DFT results

| compound | symmetry | system | theory | remark | (3+/2+) level relative to the valence band maximum [eV] | (3+/2+) level's depth below the conduction band minimum [eV] | (2+/0) level relative to the valence band maximum [eV] | (2+/0) level's depth below the conduction band minimum [eV] | (0/-) level relative to the valence band maximum [eV] | (0/-) level's depth below the conduction band minimum [eV] |
|---|---|---|---|---|---|---|---|---|---|---|
| Ge4Se3S | P-1 | interstitial Ti, an ordered alloy | DD-RSH-CAM | a lower state may be missing; less sure for a partly filled d or f shell; this method missed its lab check | 0.47 | 0.94 | 0.92 | 0.49 | 1.20 | 0.21 |